Computed values

According to PBE0-D4//rev-vdW-DF2, gaseous TiC8Cl3H17N2 in the saturated vapor over solid Ti2(iPr-amd)2Cl6 (molecular crystal, sp. gr. P21/c, Z(primitive) = 2) (remark: the same calculation in rev-vdW-DF2 missed its lab check on differences between like compounds; melting and decomposition are ignored; this method overstates metal-organics' vapor pressures, on average over tenfold) has a mole fraction (at the temperature where the vapor pressure is 1 Torr) of 1.
According to HSE, the vacancy–tungsten complex (v_Hf–W_Hf) in baddeleyite-type HfO2 (charge -1, spin 1/2, about C1 symmetry, nucleus: Hf with 7 O at 2.05 to 2.21 Å, 2.11 Å from the atom with the most spin) (remark: this charge is never the stable one; the isotropic part lacks core polarization) has an isotropic ¹⁷⁷Hf hyperfine coupling a of -25.4 MHz and an axial ¹⁷⁷Hf hyperfine coupling b (A∥ = a + 2b) of -0.63 MHz.
According to ωB97X-D3(BJ), the transition state of the gas-phase protolysis SiH(N(CH3)2)3 + CH3SH → Si(N(CH3)2)3(SCH3) + H2 (reaction path with spin multiplicity 1) has a magnitude of the imaginary frequency of 894 cm-1, a Si-H distance (additional bond between the two reactants) of 1.86 Å, a Si-H Mayer bond order (additional bond between the two reactants) of 0.17 and a total Hirshfeld charge on the first reactant's atoms of 0.12 e.
At the DD-r²SCAN level, an arsenic-for-gallium substitution (As_Ga) in β-Ga2O3 (Ga site with O coordination number 6 and average bond distance 2.00 Å, supercell moment 1 μB for charge +1, 0 μB for charge 0, metastable atomic arrangement for charge +1) (remark: one charge is never the lowest (negative U); the host also self-traps holes; such values missed their lab check) shows an emission width at 0 K (hole capture at charge 0) of 0.53 eV.
According to r²SCAN, the vacancy–oxygen complex (v_W–O_Se) in 2H-WSe2 (2H polytype, at the measured lattice, charge -1, Cs symmetry, local vibrational mode: the 2nd highest of 4, an asymmetric W-O-W stretch) (remark: the ground state's spin is unsure) has an isotope shift of the harmonic wavenumber (¹⁸O in place of ¹⁶O at the defect's O) of -25.3 cm-1.
At the r²SCAN+rVV10 level, a surface O atom (bonded to H and 2 Zn; donating an H bond to O; 0.1 Å above the adsorbate-free surface's top heavy atom) beside the adsorbed product of the step O-H* + Ga(NMe2)3 → O-Ga(NMe2)2* + HNMe2 on hydroxylated (0001) surface of wurtzite ZnO with 5.6 bridging OH groups per nm² (surface coverage 0.92 nm⁻²) (remark: the slab has an unscreened polarization field; the product may have lower forms) shows a bond length O-H of 0.98 Å, a bond length O-Zn of 2.02 Å and a hydrogen-bond length from H to its acceptor (donated to O) of 1.89 Å.
At the ωB97M-V/SMD//B3LYP-D4 level, Si–O bond cleavage in the low-k organosilicate cluster model Si(CH3)2(OH)–OSiH3 by two HF molecules in aqueous solution (3 more waters included explicitly, 1 mol dm⁻³ etchant with its components already associated, proceeds associatively) (remark: this method missed its lab check) shows a Gibbs energy of the reactant complex relative to the separated reactants (25 °C) of 25.8 kJ/mol, a Gibbs energy of the first transition state relative to the separated reactants (Si-F forms and 4 H transfers, 25 °C) of 73.4 kJ/mol, a Gibbs energy of the intermediate relative to the separated reactants (adduct, 25 °C) of 46.3 kJ/mol, a Gibbs energy of the second transition state relative to the separated reactants (Si-O breaks and 2 H transfers, 25 °C) of 73.6 kJ/mol and a Gibbs energy of the product complex relative to the separated reactants (25 °C) of 16.0 kJ/mol.
At the LAK on r²SCAN geometries level, an O atom (bonded to 2 In and 1 Ga at 1.87 to 2.16 Å) in amorphous In-Ga-Zn oxide (In:Ga:Zn = 1:1:2) (defect-free, quenched sample 8) (remark: such values missed their lab check; a learned potential made the glass) shows a quadrupole coupling C_Q of ¹⁷O of 4.77 MHz.
At the harmonic transition-state theory on r²SCAN+rVV10//rev-vdW-DF2 level, the loss of one O atom from adsorbed CH3O to the Rh(100) surface, leaving CH3* and O* (remark: the same calculation in rev-vdW-DF2 missed its lab check on barriers) shows a log10 of the forward rate constant in s⁻¹ (200 °C) of -2.1, a log10 of the forward rate constant in s⁻¹ (300 °C) of 0.6, a log10 of the forward rate constant in s⁻¹ (400 °C) of 2.5 and a log10 of the backward rate constant in s⁻¹ (300 °C, per site at unit coverages) of -3.2.
According to r²SCAN, a tantalum-for-iridium substitution (Ta_Ir) in IrO2 [P4_2/mnm] has a Bader charge of Ta of 3.02 e, a magnetic moment of Ta of 0 μB, a relaxation volume of 3.9 Å³ and a shortest Ta-O distance of 1.97 Å.
At the r²SCAN-D4/SMD//B3LYP-D4 level, aqueous cleavage of the Ge-O bond of Ge(OH)F2-OSiH3 (a cluster model of SiGe's oxide) by H2O2 with its O-O bond intact (microsolvated by 3 extra waters, 1 mol/L etchant, associative route) (remark: this method missed its lab check) shows a Gibbs energy of the reactant complex relative to the separated reactants (25 °C) of 15.7 kJ/mol, a Gibbs energy of the first intermediate relative to the separated reactants (adduct, 25 °C) of -1.7 kJ/mol, a Gibbs energy of the second intermediate relative to the separated reactants (adduct, 25 °C) of -6.5 kJ/mol, a Gibbs energy of the third transition state relative to the separated reactants (Ge-O forms, 25 °C) of 12.7 kJ/mol, a Gibbs energy of the third intermediate relative to the separated reactants (adduct, 25 °C) of -4.7 kJ/mol and a Gibbs energy of the fourth transition state relative to the separated reactants (H transfer, 25 °C) of 4.2 kJ/mol.
According to rev-vdW-DF2 with HSE06 band edges, Cd on Ga's site in luzonite Ga3AlAs4 [P-43m] (an ordered alloy, with the pure elements as reservoirs) (remark: not checked against measurements) has a formation energy with Fermi level in mid gap of 0.88 eV and a most stable charge with Fermi level in mid gap of -1 e.
According to r²SCAN, a manganese-for-zirconium substitution (Mn_Zr) in monoclinic ZrO2 [P2_1/c] (total spin moment of 4 μB in the -1 charge state and 5 μB in the -2 charge state) (remark: the host also self-traps holes; such values missed their lab check) has an emission width at 0 K (hole capture at charge -2) of 0.49 eV.
According to RPBE on rescaled r²SCAN geometries, a suspended (112)-oriented film, 1.88 nm in thickness, of Al3Hf [I4/mmm] (D0₂₂ structure, 8 atomic layers, 300 K, current along [1-10]) (remark: not checked against measurements) has a ballistic conductance per width (Fermi level shifted by -0.2 eV) of 8.09 G₀/nm, a ballistic conductance per width (Fermi level shifted by -0.1 eV) of 7.70 G₀/nm, a ballistic conductance per width (Fermi level shifted by +0.1 eV) of 7.17 G₀/nm and a ballistic conductance per width (Fermi level shifted by +0.2 eV) of 6.71 G₀/nm.
At the r²SCAN level, diffusion of the pair of substitutional Cu and a vacancy on Si sites along the (211) twin boundary in C11b MoSi2 (remark: not checked against measurements) shows a migration barrier (along [1-20]) of 1.50 eV, a migration barrier (along [21-5]) of 1.75 eV and a migration barrier in the easiest direction minus the bulk's of 0.91 eV.
According to r²SCAN+rVV10//rev-vdW-DF2, bond scission in HCN* yielding CN* + H* on Si-terminated Mo3Si(110) after adsorption of an additional 17.7 Si atoms nm⁻² (periodic surface cell of 1.35 square nanometres) (remark: the same calculation in rev-vdW-DF2 missed its lab check on clean surfaces' barriers; the surface itself rearranges; the search may have missed a lower arrangement of the layer; the clean surface was searched harder than the layer; the saddle is mainly another motion than the bond's breaking) has an energy of the transition state less that on the clean surface, both relative to the gas of 0.41 eV.
At the PBEsol on HSE06 geometries level, a zinc-for-titanium substitution (Zn_Ti) in rutile TiO2 [P4_2/mnm] (charge -1, spin 1/2, about Cs symmetry, nucleus: O with 2 Ti at 2.09 Å and 1 Zn at 2.11 Å, with the most spin) (remark: this charge is never the stable one) shows an isotropic ¹⁷O hyperfine coupling a of -21.6 MHz, an axial ¹⁷O hyperfine coupling b (A∥ = a + 2b) of -81.4 MHz, a quadrupole coupling eQVzz/h of ¹⁷O of -7.47 MHz and a net spin on the atom (in its Voronoi cell) of 0.569 electrons.
At the r²SCAN on r²SCAN+rVV10 geometries level, a C atom (bonded to H, 2 C and Co; C-C 1.46 Å, C-Co 2.11 Å) of intact adsorbed CoCp2 on pristine Ru(0001) (surface coverage 0.99 nm⁻²) (remark: may be in another magnetic state) shows a Bader charge of C (ground state) of -0.21 e, a Bader charge of C (with the core hole, counting its charge) of -1.21 e and an adsorbate's gain of Bader electrons with the core hole (which overstates the charge transfer) of 0.95.
According to HSE06 on r²SCAN geometries, germanium-doped cubic BN (space group F-43m), 3.12% N-site substitution, 2.7×10²¹ cm⁻³ (ordered doping, neutral 3m-symmetry centers, lattice parameters constrained to undoped r2SCAN values, excluding spin-orbit coupling) (remark: not checked against measurements; another form is close in energy, and other methods may prefer it) has a calculated mean energy of the lowest minority-spin Ge p level in the gap (above the valence band edge) of 2.11 eV, a calculated bottom of the lowest minority-spin Ge p level in the gap (above the valence band edge) of 1.94 eV, a calculated top of the lowest minority-spin Ge p level in the gap (above the valence band edge) of 2.40 eV, a filling of the lowest minority-spin Ge p level in the gap of 100 % and a share on Ge of the lowest minority-spin Ge p level in the gap of 35 %.
According to harmonic transition-state theory on RPBE//rev-vdW-DF2, the reaction Ti(CH3NCH2)(N(CH3)2)2(Cp)* → Ti(N(CH3)2)2(Cp)* + CH3NCH2* on Si/Ti-terminated C54-TiSi2(131) (axes a < b < c) (remark: the barrier may be too low, as DFT didn't follow the whole path; an earlier saddle may be higher) has a log10 of the backward rate constant in s⁻¹ (300 °C, per site at unit coverages) of -5.8.
At the rev-vdW-DF2//r²SCAN+rVV10 level, the reaction ZrH3* + F* + H2(g) → ZrH4* + HF(g) at a top Zr atom (originally bonded to 6 F) on amorphous ZrF4 (in-plane supercell area: 1.39 nm2) (remark: not checked against measurements; one site of one small amorphous model) shows a reaction energy of the ligand's uptake of 2.02 eV.
At the GGA-PBEsol level, the band of the symmetric Mo-O stretch of O bonded to two Al and Mo (mixed with the skeletal bend at Al bonded to six O; bend of OH bonded to two Al; one mode per cell) at the reacting site before the step O-H* + (O)2MoF4* → (O)3MoF3* + HF (earlier: MoF6 binds at O-H and loses F as HF, then the grafted group loses F as HF to another O-H) on hydroxylated α-Al2O3(0001), with 15.3 bridging OH per nm² (1.4 nm² cell) (remark: not checked against measurements; rough, from few k-points) shows an infrared intensity (per cell, summed over both in-plane directions) of 360 km/mol.
According to optB88-vdW on rev-vdW-DF2 geometries, an ordered monolayer of the phosphonic acid C10H6F17O3P (R-PO(OH)2 → RPO3H* + H*, R = 1H,1H,2H,2H-perfluorodecyl, H* on a surface anion) on uncoated GaN(10-10) substrate (surface density 2.43 molecules per nm², 2 in each cell) (remark: not checked against measurements; protons moved, so the layer isn't quite the equation's product) has a reaction energy per molecule (from the uncoated surface and the gas, negative if favourable) of -6.34 eV.
According to DD-r²SCAN, the hafnium–hafnium complex (Hf_Al–Hf_Al) in wurtzite AlN (lowest-energy structure taken separately for each charge) (remark: the spin is unsure; not checked against measurements) has a transition level above valence band (0/-1) of 5.63 eV, a pressure coefficient of the transition level's height above the valence band (0/-1) of 17 meV/GPa and a pressure coefficient of the transition level's depth below the conduction band (0/-1) of 27 meV/GPa.